DFT results

Pb<sub>3</sub>Pd on a-HfO<sub>2</sub> | r²SCAN (remark: a learned potential made the glass) | separated-electrode WF: 3.928 eV | unrelaxed W<sub>ad</sub>: 0.257 J/m^2
amorphous SiO2/largely crystalline HfO2 with an oxide layer of 75% B and 25% Sm | r²SCAN (remark: a learned potential made the glass) | V<sub>th</sub> shift: -0.208 V | thickness increment Δt: 2.359 angstrom | energy difference ΔE per cation relative to the parent oxide crystal: -0.002 eV